{"compound": "amorphous SiBCN with 8% H (modelled as Si28B24N54C8H10)", "system": "reaction B-C + HF → B-F + H-C of one molecule with one B-C bond, at one 1.57 Å bond picked as typical, with the attacked B bonded to 2 N and 1 C, and the leaving C to 2 B and 2 Si at angles of 108°, 113° and 114° to the bond", "method": "PBE0-D3(BJ) on r2SCAN+rVV10 geometries", "remark": "the same calculation in r2SCAN+rVV10 missed its lab check on reaction energies; the glass is a bond-switching model; this glass's gap and easiest reactions may be those of defects; the molecule splits at another bond first", "ΔE_rxn (vs. free molecule + empty glass, negative = favourable) [eV]": -0.98}
{"compound": "the reaction SiH4* + Br* → SiH3* + HBr* on Si-terminated C54-TiSi2(111)", "method": "RPBE//rev-vdW-DF2", "remark": "not checked against measurements; a pose with a barely broken bond is lower", "energy of reaction with all species adsorbed separately [eV]": 0.79}
{"compound": "amorphous SiO2 with 4.1 OH per nm²", "system": "reaction OH* + MeSH → SMe* + H2O (MeSH = methanethiol), 1.45 nm² cell", "method": "ωB97M-V//r2SCAN+rVV10 with a CCSD(T) cluster correction", "remark": "not checked against measurements; one patch of a glass that a learned potential made; the reference surface relaxed to a lower form; the slab has a lower form", "reaction energy from the separated reactants to the adsorbed products [eV]": 0.38, "ΔE_rxn (separated reactants → separated products) [eV]": 0.79, "E_des of the gaseous product [eV]": 0.40}
{"compound": "reaction Ni(acac)2* + H* → Ni(acac)* + Hacac* on Ni/Si-terminated NiSi(111)", "system": "Hacac: acetylacetone (enol), acac: acetylacetonate", "method": "RPBE//rev-vdW-DF2", "remark": "this method puts whole depositions too far uphill; an adsorbed state has a lower form, perhaps behind a barrier", "energy of reaction with all species adsorbed separately [eV]": -1.19}
{"compound": "pristine Ru(0001)", "system": "reaction WF6 → WF5* + F*, lateral cell area: 1.01 nm²", "method": "r2SCAN+rVV10", "remark": "not checked against measurements", "E(adsorbed products) − E(separated reactants), with the surface annealed [eV]": -1.63}
{"compound": "surface reaction SiH3CH3(a) → CH3(a) + SiH3(a) over Si-terminated PtSi(011) (axes b < a < c)", "method": "RPBE//rev-vdW-DF2", "remark": "not checked against measurements", "energy of reaction with all species adsorbed separately [eV]": -1.36}
{"compound": "OSG (SiCOH) with one methyl group per three Si atoms (modeled as Si30C10O55H30)", "system": "reaction Si-O + HCl → Si-Cl + H-O of one molecule with one Si-O bond, at one 1.63 Å bond selected for a low product energy, attacked Si coordinated by 3 O and 1 C, leaving O by 2 Si, Si–O–Si angle 151°", "method": "PBE0-D3(BJ) on r2SCAN+rVV10 geometries", "remark": "the same calculation in r2SCAN+rVV10 missed its lab check on reaction energies; the glass is a bond-switching model", "ΔE_rxn (vs. free molecule + empty glass, negative = favourable) [eV]": -0.44}
{"compound": "Ir(CH2CHCH2)3* dissociation into Ir(CH2CHCH2)2* and CH2CHCH2* on the Al/Ir-terminated IrAl(110) surface", "method": "r2SCAN+rVV10//rev-vdW-DF2", "remark": "this method puts whole depositions too far uphill; a bond is so stretched that an adsorbate may be little more than its pieces", "energy of reaction with all species adsorbed separately [eV]": -3.09}
{"compound": "amorphous HfO2 with 6.7 OH/nm²", "system": "reaction O-H* + HfCp(NMe2)3 → O-Hf(C5H5)(NMe2)2* + HNMe2 (HfCp(NMe2)3 = (cyclopentadienyl)tris(dimethylamido)hafnium) at a full inhibitor layer of butylamine (bound by BuNH2 + OH* → C4H10N* + H2O; 4.2 per nm²), lateral cell area: 1.19 nm²", "method": "HSE06-D3(BJ)//r2SCAN+rVV10", "remark": "not checked against measurements; a spectator ligand has slipped on or left its metal; a surface atom is drawn up, over an unknown barrier; one patch of a glass that a learned potential made", "reaction energy from the separated reactants to the adsorbed products [eV]": 2.21}
{"compound": "Si(111) with one F bonded to every outermost Si atom", "system": "etch step (*Si)2SiF2 + HF(g) → (*Si)SiF3 + *SiH (HF breaking the Si-Si back bond; once the site has reacted with 1 F2), lateral cell area of 1.15 nm²", "method": "HSE06-D3(BJ)//r2SCAN+rVV10 with a CCSD(T) cluster correction", "remark": "not checked against measurements; an adsorbed atom starts beneath the surface; other bonds change too", "ΔE from the separated reactants to the product [eV]": -1.16}
{"compound": "reaction of surface-bound Mo(NH)I4 with one hydrogen adatom that leaves Mo(NH)I3 and HI adsorbed on the Mo/N-terminated (001) face of beta-phase Mo2N", "method": "RPBE//rev-vdW-DF2", "remark": "this method puts whole depositions too far uphill; a pose with a barely broken bond is lower; close to its periodic image, so may depend on the cell's size; the program warned about an electronic state", "energy of reaction with all species adsorbed separately [eV]": 0.87}
{"compound": "elementary step Al(CH3CH(CH2)CH3)3Cl* → Al(CH3CH(CH2)CH3)2Cl* + CH3CH(CH2)CH3* over the Al–Sc-terminated (111) surface of Al3Sc", "method": "r2SCAN+rVV10//rev-vdW-DF2", "remark": "this method puts whole depositions too far uphill", "energy of reaction with all species adsorbed separately [eV]": -0.85}
{"compound": "bare Mo(110)", "system": "reaction Mo(CO)6 → Mo(CO)5* + CO* at a full inhibitor layer of isopropanol (bound by iPrOH → C3H7O* + ½ H2; 3.9 per nm²), less one molecule per cell,, 1.54 nm² cell", "method": "r2SCAN+rVV10", "remark": "not checked against measurements; the inhibitors move aside, over an unknown barrier", "reaction energy from the separated reactants to the adsorbed products [eV]": -4.89}
{"compound": "the reaction H2O* → OH* + H* on Co(0001)", "method": "RPBE//rev-vdW-DF2", "remark": "not checked against measurements", "energy of reaction with all species adsorbed separately [eV]": -0.40}
{"compound": "amorphous Si3N4 with 4.3 NH2 and 4.3 NH per nm²", "system": "reaction Hf(NMe2)4 → HfC8H24N4* (in which the surface's N-Si bond parts; Hf(NMe2)4 = tetrakis(dimethylamido)hafnium), 1.16 nm² cell", "method": "optB88-vdW//r2SCAN+rVV10", "remark": "not checked against measurements; its edge-sharing tetrahedra may be unusually reactive; one patch of a glass that a learned potential made; other bonds change too; the slab has a lower form", "E(adsorbed products) − E(separated reactants), with the surface annealed [eV]": -2.22}
{"compound": "amorphous Al2O3 with 7.2 OH/nm²", "system": "reaction O-H* + AlMe2(OiPr) → O-AlMe(OiPr)* + CH4 (AlMe2(OiPr) = isopropoxodimethylaluminium), lateral cell area: 1.11 nm²", "method": "HSE06-D3(BJ)//r2SCAN+rVV10", "remark": "not checked against measurements; one patch of a glass that a learned potential made; the slab has a lower form", "reaction energy from the separated reactants to the adsorbed products [eV]": -3.39, "ΔE_rxn (separated reactants → separated products) [eV]": -3.25, "E_des of the gaseous product [eV]": 0.14}